With PW91, we obtain for a film with its surfaces parallel to the (010) planes of AgAl3 (approx. thickness: 12 Å, orientation: {110} (parent cubic basis)) a workfunction of 4.24 eV.
Calculations on B2 CoFe(110) surface (d_slab = 12.1 Å) with WC yield a workfunction of 4.72 eV.
With r2SCAN+D3(BJ), we obtain for Al3P2As (space group Pmn21) (remark: doubtful) an average electron effective mass of 0.33 m_0.
With HSE06, we obtain for Zr2MoWO10 (space group Cm, No. 8) (remark: doubtful: it includes the strain energy of another functional's geometry) a formation energy referenced to the Pm phases of ZrMoO5 and ZrWO5 of 1.445 meV atom⁻¹.